Simulation summary

r2SCAN ΔSCF on r2SCAN+rVV10 geometries predicts that a surface W atom (bonded to 10 W, and to C and Ru of the adsorbate; 0.1 Å above the adsorbate-free surface's top heavy atom) beside intact adsorbed Ru(EtCp)2 on W(110) (clean surface) (coverage 0.88 per nm²) (remark: its lab check passed, but had no case like this; partly dissociated, with a bond stretched by over 18%) has a W 4f7/2 core-level binding energy relative to E$_{F}$ (calibrated against one experimental peak) of 31.34 eV, a W 4f7/2 core-level shift with respect to the substrate line of -0.05 eV, a W 4f7/2 core-level shift excluding final-state screening, relative to the same line of the substrate of 0.04 eV and a final-state relaxation term in BE(W 4f7/2) − BE(substrate W 4f7/2) of -0.09 eV.